formula, space group, system, method, remark, result
Ru4BeSn7 intermetallic, Cm, close pair, DFT-HSE06, -, density of electronic states g(E) within roughly 0.4 eV on either side of the Fermi level 0.417 states/eV per atom
yttrium manganese oxide YMn7O12, Im-3, "V_Mn^0 (4-fold site), 40-atom cell", BEEF-vdW, not the ground state, density of electronic states g(E) within roughly 0.4 eV on either side of the Fermi level 0.229 states/eV per atom; DOS spin polarization near E_F 65.54 %; net μ_spin per cell 49 μB; largest on-site spin moment 3.849 μB
palladium gallium germanide Pd4Ga3Ge, R3, "Li_Ga, 1 in 12", DFT-HSE06, -, density of electronic states g(E) within roughly 0.4 eV on either side of the Fermi level 0.148 states/eV per atom
Fe4P2O11, P-1, -, DFT-PBEsol, not the ground state, density of electronic states g(E) within roughly 0.4 eV on either side of the Fermi level 0.490 states/eV per atom; DOS spin polarization near E_F -51.80 %; largest on-site spin moment 3.976 μB
NbRhCoGa intermetallic, F-43m, -, DFT-PBEsol, -, density of electronic states g(E) within roughly 0.4 eV on either side of the Fermi level 0.627 states/eV per atom; DOS spin polarization near E_F -3.95 %; largest on-site spin moment 1.369 μB
PdNi7 intermetallic, R-3m, -, DFT-r2SCAN, -, density of electronic states g(E) within roughly 0.4 eV on either side of the Fermi level 1.194 states/eV per atom; DOS spin polarization near E_F -74.58 %; largest on-site spin moment 0.787 μB
ScTi3 intermetallic, P63/mmc, "Hf_Sc, 1 in 6", DFT-r2SCAN, -, density of electronic states g(E) within roughly 0.4 eV on either side of the Fermi level 1.087 states/eV per atom
Hf3Ti7Ga3Sb3, P-62m, -, DFT-HSE06, -, density of electronic states g(E) within roughly 0.4 eV on either side of the Fermi level 0.457 states/eV per atom
Mg5GaSn intermetallic, P4/mmm, "In_Ga, 1 in 8", SG4, doubtful, density of electronic states g(E) within roughly 0.4 eV on either side of the Fermi level 0.292 states/eV per atom
magnesium lanthanum silicide Mg6La2Si3, P31m, "V_Si^0, 66-atom cell", SG4, -, density of electronic states g(E) within roughly 0.4 eV on either side of the Fermi level 0.294 states/eV per atom
YNi2Ga intermetallic, P63/mmc, -, r2SCAN+rVV10, -, density of electronic states g(E) within roughly 0.4 eV on either side of the Fermi level 0.577 states/eV per atom
barium titanium oxide Ba3Ti2O6, I4/mmm, "Cd_Ti, 1 in 6", DFT-r2SCAN, "doubtful: the average over energy may be far from the value at the Fermi level itself, and can even change the other way", density of electronic states g(E) within roughly 0.4 eV on either side of the Fermi level 0.228 states/eV per atom
Mn2Fe3Ni3 intermetallic, P4mm, -, DFT-r2SCAN, -, density of electronic states g(E) within roughly 0.4 eV on either side of the Fermi level 0.624 states/eV per atom; DOS spin polarization near E_F -48.71 %; largest on-site spin moment 3.644 μB
Pd2Cd intermetallic, P-1, -, DFT-r2SCAN, -, density of electronic states g(E) within roughly 0.4 eV on either side of the Fermi level 0.439 states/eV per atom
A15 Nb3Te, -, "Sc_Nb, 1 in 24", DFT-HSE06, -, density of electronic states g(E) within roughly 0.4 eV on either side of the Fermi level 0.383 states/eV per atom
La6Hf2Sc intermetallic, Immm, -, DFT-PBEsol, -, density of electronic states g(E) within roughly 0.4 eV on either side of the Fermi level 1.439 states/eV per atom; energy relative to the composition-weighted average of La2Sc and La2Hf in their Immm forms -0.500 meV/atom
Mo2Cr3Fe intermetallic, R-3m, "W_Mo, 1 in 8", DFT-r2SCAN, -, density of electronic states g(E) within roughly 0.4 eV on either side of the Fermi level 1.264 states/eV per atom
scandium palladium germanide Sc3Pd2Ge4, C2/m, "H_i^0, 27-atom cell", optPBE-vdW, -, density of electronic states g(E) within roughly 0.4 eV on either side of the Fermi level 0.385 states/eV per atom
gamma-molybdenum monocarbide, -, "Ca_Mo, 1 in 18", DFT-PBEsol, -, density of electronic states g(E) within roughly 0.4 eV on either side of the Fermi level 0.377 states/eV per atom
titanium vanadium germanide Ti2VGe2, P4/mbm, "Ti_Ge^0, 30-atom cell", MS0, -, density of electronic states g(E) within roughly 0.4 eV on either side of the Fermi level 0.670 states/eV per atom
Al2Cu2NiIrTi2, P-4m2, "Cd_Cu (site 1 of 2), 1 in 8", GAM, -, density of electronic states g(E) within roughly 0.4 eV on either side of the Fermi level 0.559 states/eV per atom
La2Cu3MnGe4, C222, "Si substituting for Ge (site 1 of 3), 1 in 12", DFT-r2SCAN, -, density of electronic states g(E) within roughly 0.4 eV on either side of the Fermi level 0.292 states/eV per atom; DOS spin polarization near E_F 14.80 %; net μ_spin per cell 12.26 μB; largest on-site spin moment 3.952 μB
famatinite-type Cu3AsSe4, -, -, vdW-DF3-opt2, -, density of electronic states g(E) within roughly 0.4 eV on either side of the Fermi level 0.442 states/eV per atom
Ca3RhZn3, P-1, "Ga substituting for Zn (3-fold site), 1 in 12", DFT-HSE06, -, density of electronic states g(E) within roughly 0.4 eV on either side of the Fermi level 0.500 states/eV per atom